First-principles data

Crystal & Symmetry & Case & Method & Remark & Result \\
\hline
Si & - & defect pair of B at a substitutional site and C at an interstitial site & HSE06 & shallow levels aren't counted & max. stable charge state 1 e; lowest stable charge state -1 e \\
erbium hafnium sulfide (Er$_2$HfS$_5$) & Pnma & substitutional Zr impurity at the Er site & r2SCAN with HSE06 band edges & further charges may be stable; 4f levels left out & transition level ε(+1/0) measured from the VBM 1.60 eV; donor ionization energy (+1/0) 0.47 eV \\
MgBa$_2$C$_6$O$_6$N$_6$(0001) & R$\bar{3}$ & terminated by Ba over C$_3$O$_3$N$_3$, from the bulk band edges & HSE06 & - & EA 0.41 eV \\
calcium chromium phosphide (CaCr$_2$P$_2$) & I4/mmm & (001) surface, terminated by a half-occupied layer of Ca over P & r2SCAN & - & mean in-plane tensile surface stress 0.7 N/m \\